Simulation summary

Calculations on Y2C [Cmcm, no. 63] with r²SCAN yield a Re εr at 633 nm wavelength of 3.9 and an ε2 at 633 nm of 11. Calculations on Ta4AlB [P4/mcc, no. 124] with r²SCAN yield a Re εr at 633 nm wavelength of 7.6 and an ε2 at 633 nm of 27. With r2SCAN+rVV10, we obtain for Mn2Se3 [R-3m, no. 166] a Re εr at 633 nm wavelength of -1.5 and an ε2 at 633 nm of 9.0. Calculations on Sr4ZnGa3 [Imm2, no. 44] with r²SCAN yield a Re εr at 633 nm wavelength of -1.9 and an ε2 at 633 nm of 14. Calculations on Ag2In [I4/mmm, no. 139] with r²SCAN yield a Re εr at 633 nm wavelength of -13 and an ε2 at 633 nm of 12. Calculations on TiNi4Ir [F-43m, no. 216] with r²SCAN yield a Re εr at 633 nm wavelength of 0.08 and an ε2 at 633 nm of 37. With r²SCAN, we obtain for Hf2MnSi2 [P4/mbm, no. 127] a Re εr at 633 nm wavelength of 3.4 and an ε2 at 633 nm of 20. Calculations on Hg2NbF6 [P-31m] with r2SCAN+rVV10 yield a Re εr at 633 nm wavelength of 2.2 and an ε2 at 633 nm of 0.13.